Formula & System & Functional & Remark & Result \\
\hline
amorphous In-Zn oxide (In:Zn = 1:3) & O atom (bonded to 2 In and 2 Zn; 3.42 Å from the defect) at an O vacancy (charge +2; the missing O was bonded to 1 In and 3 Zn; nearest metals Zn at 2.1 Å, Zn at 2.1 Å, In at 2.5 Å, Zn at 2.8 Å and In at 3.3 Å) & LAK on r²SCAN geometries & such values missed their lab check; a learned potential made the glass & NQCC C_Q for ¹⁷O 2.55 MHz \\
amorphous In-Zn oxide (In:Zn = 1:2) & O atom (bonded to 2 In and 2 Zn; 3.83 Å from the defect) at interstitial H (charge +1; as a hydroxyl; nearest metals In at 2.5 Å, In at 2.5 Å, In at 2.6 Å, In at 2.7 Å and In at 3.5 Å) & HSE06 on r²SCAN geometries & such values missed their lab check; a learned potential made the glass; includes a lasting rearrangement of the glass; the sign means little, as η is near 1 & NQCC C_Q for ¹⁷O 3.10 MHz \\
a-GaZnO (Ga:Zn = 1:5) & O atom (bonded to 1 Ga and 3 Zn at 1.89 to 2.17 Å), defect-free, melt-quenched sample 7 & r²SCAN with semicore states & such values missed their lab check; a learned potential made the glass & NQCC C_Q for ¹⁷O -2.57 MHz \\
amorphous In-Ga-Zn oxide (In:Ga:Zn = 1:3:6) & O atom (bonded to 2 Ga and 1 Zn; to 1 Ga and 2 Zn without the defect; 2.42 Å from the defect) at interstitial H (charge -1; as H on metal; nearest metals Zn at 1.6 Å, Zn at 1.7 Å, Zn at 2.9 Å, Zn at 3.1 Å and Zn at 3.2 Å) & r²SCAN & such values missed their lab check; a learned potential made the glass; usually not the lowest form at this charge; includes a lasting rearrangement of the glass & NQCC C_Q for ¹⁷O 4.96 MHz; EFG tensor asymmetry 0.20 \\
a-InZnO (In:Zn = 5:1) & O atom (bonded to 2 In and 1 Zn; to 3 In and 1 Zn without the defect; 2.45 Å from the defect) at interstitial H (charge +1; as a hydroxyl; nearest metals In at 2.7 Å, Zn at 2.7 Å, In at 2.8 Å, In at 2.9 Å and In at 3.2 Å) & HSE06 on r²SCAN geometries & such values missed their lab check; a learned potential made the glass; includes a lasting rearrangement of the glass & NQCC C_Q for ¹⁷O 4.68 MHz \\
a-GaZnO (Ga:Zn = 1:2) & O atom (bonded to 3 Ga; 3.81 Å from the defect) at interstitial H (charge -1; as a hydroxyl; nearest metals Ga at 2.5 Å, Zn at 2.6 Å, Zn at 2.7 Å, Zn at 2.8 Å and Ga at 2.8 Å) & HSE06 on r²SCAN geometries & such values missed their lab check; a learned potential made the glass; metals trap two of the electrons, and in HSE06 such forms are almost never as stable as charge +1 & NQCC C_Q for ¹⁷O 6.09 MHz \\
a-InGaZnO (In:Ga:Zn = 2:3:1) & O atom (bonded to 2 In and 2 Ga at 1.95 to 2.30 Å), defect-free, melt-quenched sample 8 & LAK on r²SCAN geometries & such values missed their lab check; a learned potential made the glass & NQCC C_Q for ¹⁷O 2.27 MHz \\
a-InZnO (In:Zn = 2:1) & O atom (bonded to 2 In and 2 Zn; 3.62 Å from the defect) at interstitial H (charge +1; as a hydroxyl; nearest metals In at 2.6 Å, Zn at 2.6 Å, In at 2.7 Å, In at 2.7 Å and In at 3.0 Å) & r²SCAN & such values missed their lab check; a learned potential made the glass; includes a lasting rearrangement of the glass & NQCC C_Q for ¹⁷O -3.31 MHz; EFG tensor asymmetry 0.51 \\
amorphous In-Ga-Zn oxide (In:Ga:Zn = 3:1:2) & O atom (bonded to 1 In and 2 Zn; 3.41 Å from the defect) at interstitial H (charge -1; as H on metal; nearest metals In at 1.9 Å, In at 2.0 Å, Zn at 2.3 Å, Zn at 2.8 Å and In at 3.2 Å) & HSE06 on r²SCAN geometries & such values missed their lab check; a learned potential made the glass; usually not the lowest form at this charge & NQCC C_Q for ¹⁷O 3.46 MHz \\
a-InZnO (In:Zn = 1:5) & O atom (bonded to 4 Zn; 2.87 Å from the defect) at an O vacancy holding one H (charge +1; as H on metal; the missing O was bonded to 2 In and 2 Zn; nearest metals Zn at 2.0 Å, Zn at 2.0 Å, In at 2.2 Å, In at 2.9 Å and Zn at 3.2 Å) & r²SCAN & such values missed their lab check; a learned potential made the glass & NQCC C_Q for ¹⁷O -1.92 MHz; EFG tensor asymmetry 0.52 \\
amorphous Ga2O3 & O atom (bonded to 3 Ga; 3.64 Å from the defect) at an O vacancy (charge +2; the missing O was bonded to 3 Ga; nearest metals Ga at 2.1 Å, Ga at 2.1 Å, Ga at 2.2 Å, Ga at 3.1 Å and Ga at 3.1 Å) & r²SCAN & such values missed their lab check; a learned potential made the glass & NQCC C_Q for ¹⁷O 5.23 MHz; EFG tensor asymmetry 0.77 \\
amorphous InGaZnO4 (cooled at 270 K/ps) & O atom (bonded to 2 Ga and 2 Zn; 2.66 Å from the defect) at an O vacancy with one H 3.5 Å away (charge -1; as H on metal; the missing O was bonded to 1 In and 3 Zn; the metals nearest to the vacant site are In at 1.6 Å, In at 1.8 Å, Zn at 2.0 Å, Zn at 3.6 Å and In at 3.9 Å) & HSE06 on r²SCAN geometries & such values missed their lab check; a learned potential made the glass; metals trap two of the electrons, and in HSE06 such forms are almost never as stable as charge +1; includes a lasting rearrangement of the glass; the sign means little, as η is near 1 & NQCC C_Q for ¹⁷O -2.72 MHz \\